Calculated properties

[DFT-r2SCAN] K2TaSbO6 (space group Fm-3m): formation energy per atom = -2.34 eV/atom
[r2SCAN+rVV10] monoclinic CuAsTeSe (space group C2/m): formation energy per atom = -0.08 eV/atom
[r2SCAN+rVV10] trigonal MgIn₄ (space group P3̄m1): formation energy per atom = -0.03 eV/atom
[r2SCAN+D4] LiY2NCl2 (space group P-3m1): formation energy per atom = -1.93 eV/atom
[r2SCAN+rVV10] orthorhombic indium arsenide (InAs) (space group Pnnm): formation energy per atom = -0.29 eV/atom; vs expt.: InAs (F-43m): formation enthalpy -58.6 kJ/mol (298 K)
[DFT-r2SCAN] orthorhombic Ti₃Po₂O₁₀ (space group Pbcn): formation energy per atom = -2.42 eV/atom
[DFT-r2SCAN] monoclinic sodium aurate (NaAuO₂) (space group C2/m): formation energy per atom = -0.90 eV/atom
[DFT-r2SCAN] tetragonal Th₅Sb₃ (space group P4/mmm): formation energy per atom = -0.78 eV/atom
[DFT-r2SCAN] tetragonal Ni₃CuZn₄ (space group I4/mmm): formation energy per atom = -0.21 eV/atom
[r2SCAN+rVV10] tetragonal Tb₅BS₄ (space group I4/m): formation energy per atom = -2.03 eV/atom
[r2SCAN+U] CuSO4 (space group Pnma): formation energy per atom = -1.33 eV/atom; vs expt.: formation enthalpy -769.9 kJ/mol (orthorhombic, 298 K)
[DFT-r2SCAN] trigonal Na₂Co₂PtTe₆ (space group P3̄1m): formation energy per atom = -0.44 eV/atom
[DFT-r2SCAN] orthorhombic YGe₃ (space group Cmcm): formation energy per atom = -0.47 eV/atom
[DFT-r2SCAN] Y6Al2CH (space group Fm-3m): formation energy per atom = -0.43 eV/atom
[DFT-r2SCAN] rhombohedral HfNbC₂ (space group R3̄m): formation energy per atom = -0.89 eV/atom
[DFT-r2SCAN] Zr3S4 (space group Cmmm): formation energy per atom = -1.81 eV/atom
[DFT-PBEsol] tetragonal CaIn₅Pb₂ (space group P4/mmm): formation energy per atom = -0.15 eV/atom
[DFT-r2SCAN] hexagonal indium monosulfide (InS) (space group P6₃/mmc): formation energy per atom = -0.71 eV/atom; vs expt.: InS (Pnnm): formation enthalpy -138.1 kJ/mol (298.15 K)
[DFT-r2SCAN] TiP-type HfAs (space group P6₃/mmc): formation energy per atom = -1.17 eV/atom
[r2SCAN+rVV10] rhombohedral Li₂MgSe₂ (space group R3m): formation energy per atom = -1.41 eV/atom
[vdW-DF-cx] Zn2Ga3 (space group I4/mmm): formation energy per atom = 0.04 eV/atom
[DFT-r2SCAN] Mn2Al2HfON4 (space group R3m): formation energy per atom = -1.55 eV/atom
[r2SCAN+U] double perovskite Ba2NiMoO6 (space group Fm-3m): formation energy per atom = -2.49 eV/atom
[DFT-r2SCAN] orthorhombic Sr₂Pt₂Ag (space group Immm): formation energy per atom = -0.75 eV/atom